Calculated properties

crystal	symmetry	case	functional	remark	result
MoW2Se2S4	P-6m2	Va_Se center	r²SCAN+rVV10 with HSE06 band edges	-	unpaired electrons (charge 0) 0.00; unpaired electrons (charge -1) 1
GaNi2Ti2Sb	I-42d	Se_Sb center	HSE06	further charges may be stable	transition level above valence band (+1/0) 0.70 eV; transition level below conduction band (+1/0) 0.01 eV
Pr4Ga2O9	P21/c	Si on Ga's site, site 4e at 0.28 0.69 0.87	r²SCAN with HSE06 band edges	-	unpaired electrons (charge +1) 0.00; unpaired electrons (charge 0) 1
Ga4BaSe7 (0 1 0)	Pc	outermost layer a half-occupied layer of Se, subsurface BaGaSe	r²SCAN+rVV10	-	tensile surface stress averaged over directions 0.4 N/m
Sr3Al2O6	I4/mmm	(105) surface, ending in O over O, from the bulk band edges	r2SCAN	-	electron affinity 2.02 eV
HgMg3S4	Pmn21	S_i center, at the allowed chemical potentials that minimize its formation energy	r²SCAN with HSE06 band edges	further charges may be stable	formation energy with Fermi level at valence band top (charge +4) -0.44 eV; formation energy with Fermi level at valence band top (charge +3) -0.09 eV; formation energy with Fermi level at valence band top (charge +2) -0.37 eV; formation energy with Fermi level at valence band top (charge +1) 0.48 eV; formation energy with Fermi level at valence band top (charge 0) 1.29 eV; formation energy with Fermi level at valence band top (charge -1) 4.61 eV
orthorhombic perovskite CrLaO3 (1 2 1)	-	outermost layer 4 O, subsurface O	r²SCAN+U	-	filled surface states above valence top 0.22 eV; empty surface states below conduction bottom 0.51 eV; tensile surface stress averaged over directions 1.1 N/m
TiSc2O5 (1 1 0)	Cmc21	outermost layer 2 O, subsurface O, from the bulk band edges	HSE06	-	ionization potential 7.40 eV
IrBiSr2O6 (0 0 1)	P21/c	outermost layer O, subsurface 2 Sr	r2SCAN	-	work function 2.46 eV
ZnTe	-	Ti_Zn center	DD-RSH-CAM	-	transition level above valence band (+1/0) 0.86 eV; transition level below conduction band (+1/0) 1.95 eV
Sn0.741Hf0.259Se2	P-3m1	statistically disordered mixed crystal	r²SCAN+rVV10	-	energy of formation -0.69 eV per atom
La2O2Te	I4/mmm	H_i center, at the allowed chemical potentials that minimize its formation energy	r²SCAN with HSE06 band edges	-	formation energy with Fermi level at valence band top (charge +1) 0.84 eV; formation energy with Fermi level at valence band top (charge -1) 2.94 eV
CdNaAs	Pnma	As_Cd center, at the allowed chemical potentials that minimize its formation energy	r²SCAN with HSE06 band edges	-	formation energy with Fermi level at valence band top (charge +3) 1.74 eV; formation energy with Fermi level at valence band top (charge +2) 1.34 eV; formation energy with Fermi level at valence band top (charge +1) 1.14 eV; formation energy with Fermi level at valence band top (charge 0) 1.37 eV; formation energy with Fermi level at valence band top (charge -1) 2.17 eV
In3Sc2YSe6 (1 3 1)	C2/m	outermost layer 2 Se, subsurface YSc2In3Se2	r²SCAN+rVV10	-	surface energy 0.48 J/m²
ZnLiN (3 1 1)	F-43m	outermost layer a half-occupied layer of Li, subsurface N	r2SCAN	-	work function 3.18 eV
Cd3MgTe4	I-42m	Va_Mg center, at the allowed chemical potentials that minimize its formation energy	r²SCAN+rVV10 with HSE06 band edges	further charges may be stable	formation energy with Fermi level at valence band top (charge +3) 1.68 eV; formation energy with Fermi level at valence band top (charge +2) 1.58 eV; formation energy with Fermi level at valence band top (charge 0) 1.95 eV; formation energy with Fermi level at valence band top (charge -1) 2.33 eV; formation energy with Fermi level at valence band top (charge -2) 3.22 eV